Within optB88-vdW//rev-vdW-DF2, SiCl2I on Co/Si-terminated CoSi2(110) (remark: the same calculation in rev-vdW-DF2 missed its lab check; some starts fell apart, so it may be short-lived) is found to have a formation energy (against HCl(g), SiH4(g), HI(g) and H2(g)) of -3.92 eV.